1. m-hafnium oxide, In_Hf–Ti_Hf, q = -1: r2SCAN meta-GGA Bader charge of O (one atom 0.7 Å from the defect's centre) -1.19 e, Bader charge of O (one atom 2.3 Å from the defect's centre) -1.25 e, Bader charge of O (one atom 2.4 Å from the defect's centre, the lower in value of 2 sorts there) -1.33 e, Bader charge of O (one atom 2.4 Å from the defect's centre, the higher in value of 2 sorts there) -1.24 e, Bader charge of O (mean over 2 atoms 2.9 Å from the defect's centre) -1.31 e, Bader charge of O (one atom 3.0 Å from the defect's centre) -1.29 e
2. amorphous InGaZnO_x (In/Ga/Zn molar ratio 1/4/1), Ga atom (bonded to 5 O; 3.41 Å from the defect) at interstitial H (charge -1; as H on metal; nearest metals Zn at 1.6 Å, Ga at 1.8 Å, Ga at 2.4 Å, Ga at 2.8 Å and Ga at 2.9 Å): HSE06 on r²SCAN geometries (remark: such values missed their lab check; a learned potential made the glass; usually not the lowest form at this charge; includes a lasting rearrangement of the glass; the sign means little, as η is near 1) quadrupole coupling C_Q of ⁷¹Ga 10.4 MHz
3. elementary step MoBr4* → MoBr3* + Br* on Si-terminated MoSi2(112) (tetragonal phase) at an initial Br* coverage of 6.5 nm⁻², surface cell area 1.24 nm²: r²SCAN+rVV10//rev-vdW-DF2 (remark: the same calculation in rev-vdW-DF2 missed its lab check on clean surfaces' barriers; the surface itself rearranges; the layer has a lower arrangement that the search missed; the saddle has no imaginary mode on a rigid slab; the layer rearranges into a higher form than its reference, and a lower one may exist; getting through the layer probably has a higher barrier) activation barrier from the adsorbed reactant 2.02 eV
4. amorphous Hf2Si2O5N2, reaction Si-N + H2 → Si-H + H-N of one molecule with one Si-N bond, at one 1.74 Å bond picked as typical, with the attacked Si bonded to 1 O and 3 N, and the leaving N to 2 Si and 1 Hf at angles of 91° and 138° to the bond, at the transition state: r²SCAN+rVV10 (remark: a learned potential made the glass; other bonds change too; the attacked bond doesn't fully break) imaginary wavenumber with the rest of the glass held still 1056 cm-1, distance from the attacked Si to the leaving N 2.05 Å, distance from the attacked Si to the molecule's attacking H 1.67 Å, distance from the molecule's attacking H to the transferred H 0.98 Å, distance from the leaving N to the transferred H 1.38 Å
5. titanium carbide (TiC) (Fm-3m), Cd dissolved, element-rich limits at μi = μi(pure element) or where a vacancy formation energy reaches zero, other compounds neglected: r2SCAN meta-GGA (remark: this method missed its lab check; this route is in doubt) equilibrium activation energy of diffusion by Ti vacancies, from its most stable site (Ti-rich) 8.88 eV, equilibrium activation energy of diffusion by Ti vacancies, from its most stable site (C-rich) 6.48 eV
6. SiBrI2 adsorbed on Sc/Si-terminated ScSi(010) (axes c < a < b): rev-vdW-DF2 (remark: some starts fell apart, so it may be short-lived) net Bader charge on the adsorbate -1.07 e, work function change on adsorption (one adsorbate per 1.16 nm²) 1.12 eV, highest harmonic wavenumber of the adsorbate 336 cm-1
7. Pca2_1 Hf0.5Zr0.5O2(111) ferroelectric capacitor with Pt(111) electrodes under short-circuit boundary conditions, 6 cation planes thick, ordered alloy, fcc Pt strained to fit the film, abrupt single-domain model, polarization counted from cubic fluorite, with 1/2 H added for each outermost cation at its top interface, polarized away from the top interface: PBEsol on r²SCAN+rVV10 geometries (remark: not checked against measurements) out-of-plane electric field in the film (negative if it opposes the polarization) 1.6 MV/cm
8. zinc blende AlN with Y on 25% of the cation sites, stress-free, one quasi-random Al36Y12N48 cell: DFT-LDA (remark: not checked against measurements) energy relative to the wurtzite phase 20.3 meV per formula unit
9. otherwise hydrogen-covered (110) surface of silicon, reaction I* + H* → HI(g) (recombinative desorption) at two bonded surface atoms (Si-I and Ge-H), 1.25 nm² supercell: transition-state theory on RPBE//r²SCAN+rVV10 (remark: r2SCAN+rVV10 missed its lab check on barriers; the saddle may be that of another motion) log10 of the rate constant of crossing the barrier in s⁻¹ (400 °C) -0.7, log10 of the rate constant of crossing the barrier in s⁻¹ (600 °C) 2.5, log10 of the rate constant of crossing the barrier in s⁻¹ (800 °C) 4.6, log10 of the rate constant of crossing the barrier in s⁻¹ (1000 °C) 5.9
10. an O vacancy with added OH near the interface of SiO2 on Si(001) (model 2), 0.8 Å into the Si from interface 1: r2SCAN meta-GGA (remark: one site in one model; a metastable level in HSE06; a lower structure may be missing; the same calculation in HSE06 missed its lab check) transition level above valence band of Si (0/-1) 0.69 eV
11. CH3OH* dissociation to CH3O* + H* on (CH3)3CN/Mo(110) with 2.9 (CH3)3CN species/nm², surface cell area 1.75 nm²: optB88-vdW//rev-vdW-DF2 (remark: the same calculation in rev-vdW-DF2 missed its lab check on clean surfaces' barriers; the clean surface's cell may differ in width) energy of the transition state less that on the clean surface, both relative to the gas 0.28 eV
12. Ni2Al3 (P-3m1), free-standing 0.42 nm diameter [0001] nanowire, 5 atoms per repeat, as Al3Ni2, 300 K, current along the wire: PBEsol on rescaled r²SCAN geometries (remark: not checked against measurements; run without spin, though it may be magnetic) ballistic conductance (Fermi level shifted by -0.2 eV) 1.95 G₀, ballistic conductance (Fermi level shifted by -0.1 eV) 2.02 G₀, ballistic conductance (Fermi level shifted by +0.1 eV) 2.97 G₀, ballistic conductance (Fermi level shifted by +0.2 eV) 2.90 G₀
13. carbon (C) (Fd-3m), N_C–Sn_C, lowest-energy configuration for each charge state: r2SCAN meta-GGA transition level above valence band (0/-1) 3.28 eV, pressure coefficient of the transition level's height above the valence band (0/-1) 4 meV/GPa, pressure coefficient of the transition level's depth below the conduction band (0/-1) 2 meV/GPa
14. the reaction Si2H6* + F* → SiH3SiH2* + HF* on Ir(211) precovered with 12.8 F per nm², 1.09 nm² cell: rev-vdW-DF2 (remark: this method missed its lab check on clean surfaces' barriers; the layer rearranges into a higher form than its reference, and a lower one may exist; a pose with a barely broken bond is lower; an adsorbed state may be short-lived; it may split as it lands; an earlier saddle may be higher; the top lies below the separated reactants or products) activation barrier from the separately adsorbed reactants -0.33 eV
15. polar orthorhombic (Pca21) HfO2 with Ca on 3.12% of the cation sites and W on 3.12% of the cation sites, stress-free, one quasi-random Hf30CaWO64 cell, uniform polarization reversal with the polar and spacer layers swapping roles: HSE06 on r²SCAN+rVV10 geometries (remark: not checked against measurements; may be too low, as this method's own top may lie elsewhere; another path to the same state is lower) switching barrier 29.6 meV per formula unit
16. amorphous SiO2 with 4.1 OH groups/nm², V atom (in C3H7O2V; bonded to 2 O, and to 2 O of the surface) of the adsorbed product of the step O-H* + O-VO(OiPr)2* → (O)2VO(OiPr)* + iPrOH (earlier: VO(OiPr)3 binds at O-H and loses OiPr as iPrOH), coverage = 0.69/nm2: PBEsol ΔSCF on r²SCAN+rVV10 geometries (remark: not checked against measurements; one small patch, and a learned potential made the glass; the surface is metastable, as it has a lower form; the product may have lower forms; less sure, as electrons probably drifted into a level that the hole pulls down; less sure for a transition metal in a compound) core-level V 2p3/2 binding-energy shift (relative to V bonded to 4 O in gaseous VO(OiPr)3) 1.14 eV
17. amorphous In-Ga oxide (In:Ga = 1:5), In atom (bonded to 5 O at 2.08 to 2.27 Å), defect-free, quenched sample 6: LAK on r²SCAN geometries (remark: such values missed their lab check, which had only other elements; a learned potential made the glass) quadrupole coupling C_Q of ¹¹⁵In -110 MHz
18. restructured bare (0001) surface of β-Si3N4 following adsorption of 5.3 chlorine atoms per square nanometer, reaction HCl(g) → Cl(surface) + 1/2 H2(g), 1.50 nm² surface cell: RPBE//r²SCAN+rVV10 (remark: not checked against measurements; a rebuilt layer, which a real surface needn't reach; its edge-sharing tetrahedra may be unusually reactive) mean reaction energy (from zero up to this coverage) -0.90 eV
19. surface reaction SiH2Cl2* → SiH2Cl* + Cl* on silicon-terminated NbSi2(10-12) precovered with 3.9 N(CH3)2/nm², surface cell area 1.53 nm²: harmonic transition-state theory on optB88-vdW//rev-vdW-DF2 (remark: the same calculation in rev-vdW-DF2 missed its lab check on clean surfaces' barriers; an adsorbed state may be short-lived; it may split as it lands; the barrier may be far too high, as the path may not begin at the reactant's lowest pose; the layer rearranges into a higher form than its reference, and a lower one may exist; getting through the layer probably has a higher barrier; the saddle is mainly another motion than the bond's breaking; further bonds break past the saddle) log10 of the forward rate constant in s⁻¹ (200 °C) 5.6, log10 of the forward rate constant in s⁻¹ (300 °C) 6.7, log10 of the forward rate constant in s⁻¹ (400 °C) 7.5
20. the aqueous cleavage of the Si-O bond of SiF3-OTi(OH)3 (a cluster model of a silicate of Ti) by acid hydrolysis with H3O⁺, 3 further explicit waters, etchant at 1 mol/L, associative path: r²SCAN-D4/SMD//B3LYP-D4 (remark: this method missed its lab check; includes the metal's uptake of water; the metal may hold too few waters; forms with a further bridge, which can be much lower, were left out) Gibbs energy of the product complex relative to the separated reactants (25 °C) 17.8 kJ/mol
21. amorphous HfO2 on amorphous InGaZn4O7, O atom (bonded to 3 Hf at 2.03 to 2.19 Å; 3.1 Å from the defect's centre; 3.4 Å into the amorphous HfO2 from the interface) at an O vacancy with added H (charge +3; 5.1 Å into the amorphous HfO2 from the interface) in a stack: HSE06 hybrid DFT (remark: one small model of the interface; includes a wider rearrangement of the stack; atoms move off their sites; the passivant doesn't stay bonded at the defect; the defect has rebonded away from its first site) intrinsic-atomic-orbital (IAO) charge of O (ground state) -0.75 e
22. reaction Ru(acac)2(CO)2* → Ru(acac)2(CO)* + CO* on Al-terminated RuAl(100) precovered with 1.9 acac per nm², 1.61 nm² cell, acac: acetylacetonate: rev-vdW-DF2 (remark: this method missed its lab check on clean surfaces' barriers; any barrier to entering the layer is left out) energy of the transition state relative to the gas-phase reactant -2.63 eV
23. indium nitride (InN) (P6_3mc), hexagonal wurtzite, tensile loading parallel to [2-1-10], cell otherwise free to deform: r2SCAN meta-GGA (remark: this method missed its lab check) ideal tensile strength (first peak of the true stress) 19.7 GPa, ratio of the ideal strength to the Young's modulus 0.125
24. wet-etch step in which aqueous OH⁻ breaks the Ta-O bond of the Ta2O5 cluster model TaO(OH)2-OTaO(OH)2, extra explicit H2O: 2, etchant: 1 mol/L, reaction type: hydrolysis: LC-ωPBE-D3(BJ)/SMD//B3LYP-D4 (remark: this method missed its lab check; in ωB97M-V/SMD it lies below a neighboring minimum, so is no barrier from that side; includes the metal's uptake of water; the metal may hold too few waters; forms with a further bridge, which can be much lower, were left out) Gibbs energy of the transition state relative to the separated reactants (Ta-O breaks and H transfer, 25 °C) -72.5 kJ/mol
25. aqueous conversion of [Ce(C3H6NO3)(H2O)6]²⁺ (capped square antiprismatic, doublet, ligand bound by 1 alcohol OH, 1 amine N and 1 carboxyl O, protonated at coordinated alcohol O) to [Ce(C3H6NO3)(H2O)7]²⁺ (tricapped trigonal prismatic, doublet, ligand bound by 1 amine N and 1 carboxyl O, protonated at alcohol O), balanced by liquid water; ligand, in any protonation state: L-serinate: PBE0-D3(BJ)/SMD//B3LYP-D4 with no outer waters (remark: not checked against measurements) standard Gibbs energy change at 25 °C 21.9 kJ/mol
26. O vacancy with extra NH, near the a-ZrO2/a-Al2O3 interface, 0.1 Å into the a-Al2O3 from interface 1: HSE06 hybrid DFT (remark: one site in one model) net spin moment (charge state +2) 0.00 μB
27. Al2SbAs (P-4m2), C_i center, ordered phase of the alloy: r²SCAN+rVV10 (remark: the spin is unsure; a lower state may be missing) unpaired electrons (charge +1) 1, unpaired electrons (charge 0) 0.0, unpaired electrons (charge -1) 1, local moment on the C atom (charge +1, in its PAW sphere) 0.29 μB, local moment on the C atom (charge -1, in its PAW sphere) 0.32 μB
28. reaction Si3H8* → SiH3SiH2* + SiH3* on Ru/Si-terminated CsCl-type RuSi(110) precovered with 2.1 tmm per nm², 0.97 nm² cell, tmm: trimethylenemethane: harmonic transition-state theory on optB88-vdW//rev-vdW-DF2 (remark: the same calculation in rev-vdW-DF2 missed its lab check on clean surfaces' barriers; a bond is so stretched that an adsorbate may be little more than its pieces; the barrier may be far too high, as the path may not begin at the reactant's lowest pose; the layer rearranges into a higher form than its reference, and a lower one may exist) log10 of the backward rate constant in s⁻¹ (300 °C, per site at unit coverages) -7.0
29. the gas-phase protolysis ZrF4 + CH3CH(CH3)OH → Zr(CH3CH(CH3)O)F3 + HF: ωB97M-V//ωB97X-D3(BJ) Eckart tunneling factor at the highest transition state (100 °C) 1, Eckart tunneling factor at the highest transition state (200 °C) 1, Eckart tunneling factor at the highest transition state (300 °C) 1, Eckart tunneling factor at the highest transition state (400 °C) 1
30. gas-phase ligand-exchange reaction Ti(CH3)Cl3 + SiH3N(CH3)2 → Ti(N(CH3)2)(CH3)Cl2 + SiH3Cl: PBE0-D3(BJ)//ωB97X-D3(BJ) (remark: not checked against measurements) reaction enthalpy at 298 K 5.5 kJ/mol
31. reaction CoH(PF3)4* → CoH(PF3)3* + PF3* on Co/Si-terminated CoSi(100) precovered with 2.6 N(CH3)2 per nm², surface cell area 1.56 nm²: optB88-vdW//rev-vdW-DF2 (remark: the same calculation in rev-vdW-DF2 missed its lab check on clean surfaces' barriers; only an estimate, as no saddle converged; the clean surface's value is doubtful) energy of the transition state less that on the clean surface, both relative to the gas 0.50 eV
32. amorphous In-Ga mixed oxide with a molar In-to-Ga ratio of 2:1, In atom (with a share of the trapped electrons; neighbours O at 2.17, 2.21, 2.26, 2.32 and 2.36 Å; nearest metal In at 2.87 Å; 2.81 Å from the defect) at interstitial H (charge -1; as a hydroxyl; nearest metals Ga at 2.4 Å, In at 2.5 Å, In at 2.7 Å, In at 2.7 Å and In at 2.8 Å): LAK on r²SCAN geometries (remark: such values missed their lab check, which had only other elements; a learned potential made the glass; metals trap two of the electrons, and in HSE06 such forms are almost never as stable as charge +1) quadrupole coupling C_Q of ¹¹⁵In -206 MHz, field-gradient asymmetry η 0.71